We ran LDA on Ti2TaNbN4 [#160] (ε_biax = +1.6% in the (0001) plane) and found that its DOS near E_F (about ±0.2 eV) is 0.439 states/eV per atom.

We ran LDA on Cr3B4 [#71] (ε_biax = +2% in the (001) plane) and found that its DOS near E_F (about ±0.2 eV) is 0.684 states/eV per atom, its strain energy is 12.98 meV/atom and its avg. in-plane stress (+ = tension) is 13.00 GPa.

When WMoN2 [#164] is calculated with TPSS, the DOS near E_F (about ±0.2 eV) is 0.450 states/eV per atom and the avg. Fermi velocity v_F is 7.211 10⁵ m/s.

We ran rev-vdW-DF2 on TaMoSTe3 [#156] and found that its DOS near E_F (about ±0.2 eV) is 0.618 states/eV per atom.

When Cu3FeSi4 [#146] (at 2.5 GPa) is calculated with PBE, the DOS near E_F (about ±0.2 eV) is 0.433 states/eV per atom.

We ran PBEsol on B2 AuCd and found that its DOS near E_F (about ±0.2 eV) is 0.241 states/eV per atom and its avg. Fermi velocity v_F is 15.14 10⁵ m/s.

When KCuNbN2 [#115] (ε_biax = +1.6% in the (100) plane) is calculated with PBEsol, the DOS near E_F (about ±0.2 eV) is 0.535 states/eV per atom, the strain energy is 2.575 meV/atom and the avg. in-plane stress (+ = tension) is 1.601 GPa.

When a 2D sheet of HfNbS4 (+1% equibiaxial in-plane strain) is calculated with PBE, the DOS near E_F (about ±0.2 eV) is 0.411 states/eV per atom.

When Ge2Au2Te5 [#164] (cell parameters taken from Ge2Sc2Te5) is calculated with rVV10, the DOS near E_F (about ±0.2 eV) is 0.622 states/eV per atom.

We ran BLYP on WTi3Si4 [Pmm2] (-4.5% uniaxial strain along [001]) and found that its DOS near E_F (about ±0.2 eV) is 0.583 states/eV per atom.

We ran PBE on HfCoNiSi2 [#119] and found that its DOS near E_F (about ±0.2 eV) is 0.524 states/eV per atom, its spin polarisation of the electronic states near the Fermi level is 2.37 % and its maximum local spin moment is 0.613 Bohr magnetons.

When InTe [#225] is calculated with PBEsol, the DOS near E_F (about ±0.2 eV) is 0.451 states/eV per atom and the avg. Fermi velocity v_F is 10.27 10⁵ m/s.